Q: What does r2SCAN give for an O atom (bonded to 1 In and 2 Ga; 2.65 Å from the defect) at an O vacancy holding one H (charge +1; as H on metal; the missing O was bonded to 1 In, 1 Ga and 1 Zn; nearest metals Ga at 2.0 Å, In at 2.1 Å, Zn at 2.7 Å, In at 3.1 Å and Ga at 3.4 Å) in non-crystalline InGaZnO4 formed by cooling at 270 kelvin per picosecond (remark: not checked against measurements; a learned potential made the glass; without the cell's charged background, about 0.2 eV higher per unit of positive charge; with the core hole its sign may differ)?
A: The initial-state O 1s binding-energy shift (relative to its element's mean in the defect-free film) is 0.03 eV and the initial-state O 1s binding-energy shift (relative to the same atom without the defect) is 0.11 eV.